DFT results

Sn5Ge4Si (space group Imm2)
functional: r2SCAN
formation enthalpy: 0.08 eV/atom

trigonal GeSi4C5 (space group #156)
functional: LDA
formation enthalpy: -0.13 eV/atom

Al4P3As (space group R3m)
functional: LAK
formation enthalpy: -0.71 eV/atom

monoclinic ScIn4GaN6 (space group #12)
functional: HSE06
formation enthalpy: -0.13 eV/atom